First-principles data

1. Si(100) (2×1) surface with two H per dimer, one on each dimer atom, reaction Si-H* + Sn(NMe2)4 → Si-Sn(NMe2)3* + HNMe2 (ligand exchange on a hydrogen-ended surface), surface supercell of 1.18 nm²: rev-vdW-DF2//r²SCAN+rVV10 (remark: not checked against measurements) surface reaction barrier from the adsorbed reactant, E$_{act}$ 0.44 eV, relative energy of the transition state (zero = separated reactants) -0.16 eV, backward barrier from the adsorbed products 1.08 eV, energetic span δE, max(E$_j$ − E$_i$) with state j after state i, desorption included 0.44 eV
2. dried amorphous SiO2, with strained, exposed Si and 1.4 free OH per nm², reaction Si2H6 → SiH2(SiH3)* + H* (opening one of the surface's Si-O bonds), 1.45 nm² cell: r²SCAN+rVV10 (remark: this method missed its lab check on barriers; a lower, reacted state exists; one patch of a glass that a learned potential made; the slab has a lower form) E$_{TS}$ − E$_{IS}$, with the adsorbed state as initial state (IS) 0.35 eV
3. Si$_{0.5}$Ge$_{0.5}$(100) surface with OH on the Si atom and H on the Ge atom of every dimer, on alternating sides of the dimer row, etch step (*Ge)(*GeH)(*Si)Si(OH) + HF(g) + HF(g) → (*Ge)(*Si)SiF(OH) + *GeH2 + HF(g) (HF breaking the Si-Ge dimer bond, with a second HF as the proton's relay), reactant geometry at Si: r(Si–O) = 1.66, r(Si–Si) = 2.36, r(Si–Ge) = 2.40 and 2.46 Å, scissile bond 2.46 Å, A$_{cell}$ = 1.22 nm²: HSE06-D3(BJ)//r²SCAN+rVV10 (remark: r2SCAN+rVV10 missed its lab check on barriers; one random arrangement of the alloy) E(TS) − E(adsorbed reactants) 1.54 eV, transition state energy E$_{TS}$ referenced to the free reactants 0.40 eV, backward barrier from the surface-bound products 2.13 eV